Calculated properties

With vdW-DF-C09, we obtain for In4Sb4Se3S (Cm) (remark: doubtful: it includes the strain energy of another functional's geometry) an excess enthalpy over a mechanical mixture of Pm InSbSe and Pm InSbS of 0.126 meV/atom.

Calculations on In2Sb2SeS (Pm) with vdW-DF-C09 (remark: doubtful: it includes the strain energy of another functional's geometry) yield an excess enthalpy over a mechanical mixture of Pm InSbSe and Pm InSbS of -1.653 meV/atom.

Calculations on In4Sb4SeS3 (Cm) with OFR2 (remark: doubtful: it includes the strain energy of another functional's geometry) yield an excess enthalpy over a mechanical mixture of Pm InSbSe and Pm InSbS of 0.207 meV/atom.